Simulation summary

We ran r²SCAN+rVV10 on ScSbS3 in P21/m and found that its electron mass within layers is 0.59 m_e, its electron density of states mass is 1.1 m_e, its effective density of conduction states at 300 K is 2.9e+19 per cm³, its distance to the next conduction band is 0.30 eV, its hole mass is 0.61 m_e and its hole mass within layers is 0.55 m_e.
We ran r²SCAN+rVV10 on monoclinic PdSrBa in C2/m and found that its interband ε2 (3 eV) is 5.9 and its interband ε2 (5 eV) is 3.0.
We ran r²SCAN on tetragonal RuNb2Zr2 in I4/mmm and found that its unscreened plasma energy of free electrons is 4.86 eV, its least unscreened plasma energy over polarisations is 2.69 eV, its lowest plasmon is 11.01 eV, its plasmonic quality −ε1/ε2 at 633 nm is 0.03, its sunlight absorbed by an opaque piece is 36 % and its daylight through a 10 nm film is 17 %.
When tetragonal AgCu3Zr8 in P4/mmm is calculated with r²SCAN, the width of hyperbolic range is 0.00 eV and the mean interband ε2 from 800 to 2500 nm is 41.
When RbPaOS2 in P21/m is calculated with r²SCAN+rVV10, the field gradient Vzz (O) is -2.26 ×10²¹ V/m², the field gradient's asymmetry (O) is 0.11, the quadrupole coupling size (O) is 1.40 MHz and the highest NQR line (O) is 0.419 MHz.
We ran r²SCAN+rVV10 on SnTe2 in P21/m (remark: metallic, and in good metals electrons carry most of the heat) and found that its bulk over shear modulus is 1.62, its longitudinal sound speed is 2.65 km/s, its transverse sound speed is 1.54 km/s, its mean sound speed is 1.71 km/s, its Debye temperature is 160 K and its minimum lattice thermal conductivity is 0.32 W/(m K).
We ran r²SCAN+U on orthorhombic Ti2Mn2BaO7 in Imm2 and found that its energy of formation is -2.89 eV/atom.
We ran r²SCAN on WO3 in P21/c and found that its field gradient Vzz (W) is 17.6 ×10²¹ V/m² and its field gradient's asymmetry (W) is 0.34.